Calculated properties

3C-SiC in F-43m, interstitial Co | hybrid DFT (HSE06) | distance from the Co atom to its nearest neighbour, Si (charge +2) 2.10 Å | distance from the Co atom to its nearest neighbour, C (charge +1) 1.81 Å | distance from the Co atom to its nearest neighbour, C (charge 0) 1.92 Å | distance from the Co atom to its nearest neighbour, C (charge -1) 1.99 Å
GeSi3 in P-4m2, Co on Si's site, an ordered alloy, on the 1c site with 4 Si neighbours at a mean 2.36 Å | DD-RSH-CAM | distance from the Co atom to its nearest neighbour, Si (charge +1) 2.46 Å | displacement of the Co atom from the lattice site (charge +1) 0.02 Å | distance from the Co atom to its nearest neighbour, Si (charge 0) 2.42 Å | displacement of the Co atom from the lattice site (charge 0) 0.01 Å | distance from the Co atom to its nearest neighbour, Si (charge -1) 2.40 Å | displacement of the Co atom from the lattice site (charge -1) 0.01 Å
FeSi-type RuSi in P2₁3, cobalt interstitial | hybrid DFT (HSE06) | distance from the Co atom to its nearest neighbour, Si (charge +1) 2.06 Å | distance from the Co atom to its nearest neighbour, Si (charge 0) 2.06 Å | distance from the Co atom to its nearest neighbour, Si (charge -2) 2.06 Å